First-principles data

Compound; Space group; Method; Result
tetragonal Sc2TiZnC (scandium titanium zinc carbide); #123; r2SCAN; "principal component of the electric field gradient at the carbon site -0.86 ×10²¹ V/m²; carbon electric field gradient (EFG) asymmetry parameter 0.00"
tetragonal CaPdAl3 intermetallic; #107; r2SCAN; "principal component of the electric field gradient at the calcium site 1.83 ×10²¹ V/m²; calcium electric field gradient (EFG) asymmetry parameter 0.00; unsigned quadrupole coupling constant (QCC) of Ca 1.80 MHz; max. NQR freq. (Ca) 0.386 MHz; principal component of the electric field gradient at the palladium site -1.33 ×10²¹ V/m²; palladium electric field gradient (EFG) asymmetry parameter 0.00"